Calculated properties

## hexagonal AlB₇N₈ [P6̄m2, #187]
HSE06+D3(BJ) results
calculated VBM–CBM gap: 4.01 eV

## trigonal TiVS₄ [P3̄m1, #164], at the lattice parameters of TiSnS₄
PBE+D3(BJ) results
calculated VBM–CBM gap: 0.00 eV

## hexagonal La₂AlAs₃ [P6̄m2, #187]
revPBE results
calculated VBM–CBM gap: 0.00 eV

## trigonal ordered Hf₀.₅Ti₀.₅S₂ [P3̄m1, #164]
HSEsol results
calculated VBM–CBM gap: 0.83 eV